DFT results

r2SCAN on HSE06 geometries run on o-HfO₂ [Pca2₁, no. 29], Ti_{Hf}–Oᵢ, charge state +1, total spin 1/2, approximate point group C1 (remark: this charge is never the stable one; the electron may be partly the host's own) finished: net unpaired spin on all hafnium atoms combined = 0.00 electrons, net unpaired spin on all oxygen atoms combined = 1.02 electrons, net unpaired spin on all titanium atoms combined = -0.01 electrons
r2SCAN on HSE06 geometries run on HfSiO4 [I41/amd], Si on Hf's site next to Ti on Hf's site, charge -1, spin 1/2, about Cs symmetry finished: net unpaired spin on all hafnium atoms combined = 0.01 electrons, net unpaired spin on all oxygen atoms combined = 0.07 electrons, net unpaired spin on all silicon atoms combined = 0.01 electrons, net unpaired spin on all titanium atoms combined = 0.92 electrons
HSE06 run on ZrHfO₄ [Pc, no. 7], La_{Hf}–Sc_{Hf}, polar orthorhombic phase, alternating Hf/Zr (001) layers, charge state -1, S = 1/2, approximately C1 symmetry (remark: this charge is never the stable one) finished: net unpaired spin on all hafnium atoms combined = -0.01 electrons, net unpaired spin on all lanthanum atoms combined = 0.03 electrons, net unpaired spin on all oxygen atoms combined = 0.99 electrons, net unpaired spin on all scandium atoms combined = -0.01 electrons, net unpaired spin on all zirconium atoms combined = -0.01 electrons